First-principles data

| Formula | Symmetry | Case | Functional | Remark | Principal value of A(⁶⁹Ga) closest to zero [MHz] | Intermediate-magnitude principal value of the ⁶⁹Ga hyperfine tensor [MHz] | Principal value of A(⁶⁹Ga) with the greatest magnitude [MHz] |
|---|---|---|---|---|---|---|---|
| wurtzite gallium nitride | P63mc | Ti at an interstitial site (Ti_i), charge +2, spin 1, about C3v symmetry, nucleus: Ga with 4 N at 1.90 to 2.03 Å and 1 Ti at 2.65 Å, 2.65 Å from the atom with the most spin, mean of 3 alike | HSE06 | the isotropic part lacks core polarization | -18.8 | -19.8 | -22.1 |
| monoclinic gallium oxide | - | O-site vacancy next to N substituting for O (V_O–N_O), charge +2, spin 1/2, on the O site with 4 Ga at a mean 2.01 Å and the O site with 3 Ga at a mean 1.87 Å, about C1 symmetry, nucleus: Ga with 3 O at 1.83 to 1.87 Å and 1 N at 1.90 Å, 1.9 Å from the atom with the most spin | HSE06 | the isotropic part lacks core polarization | -112 | -119 | -122 |